Simulation summary

PET-OMat-S (machine-learned potential) gives orthorhombic SnRh$_{2}$ [Pnma, No. 62] (-1% [010] uniaxial strain) a strain energy per atom of 0.662 meV atom⁻¹ and an axial stress under uniaxial loading (tensile positive) of -1.342 GPa.
GGA-PBEsol gives monoclinic Si$_{2}$GeO$_{6}$ [C2, No. 5] (remark: doubtful) a directionally averaged hole effective mass (harmonic mean) of 3.359 m_e.
GGA-PBEsol predicts that cubic lead zirconate has a computed electronic band gap of 2.35 eV.
In experiments on TaNO (P21/c), the band gap is 2.5 eV (approximate value). GGA-PBEsol predicts that beta-TaNO [P2$_{1}$/c, No. 14] has a computed electronic band gap of 1.84 eV.
LDA gives tetragonal Sb$_{2}$Te [P4/nmm, No. 129] a N(E) within ~0.2 eV of E$_{F}$ of 0.518 states/eV per atom.
HSE06@PBE predicts that tetragonal Lu$_{2}$LiNaO$_{4}$ [I-4m2, No. 119] has a computed electronic band gap of 6.33 eV.
r²SCAN gives tetragonal RuTiSr$_{2}$O$_{6}$ [P4/mmm, No. 123] (at a pressure of 1.5 GPa) a N(E) within ~0.2 eV of E$_{F}$ of 0.133 states/eV per atom, a spin polarization near E$_{F}$ of -86.59 % and a highest spin magnetic moment among all atomic sites of 1.423 μB.
LAK predicts that AgGa [Pm-3m] (on the lattice of IrGa) has a N(E) within ~0.2 eV of E$_{F}$ of 0.304 states/eV per atom and a ⟨v$_{F}$⟩ of 10.67 10⁵ m/s.